DFT results

1. crystalline AuIn2 (C1) at In-richness level 0.2: DFT (PBE) scatter in the work function φ 142 meV, mean surface stress τ 0.604 N/m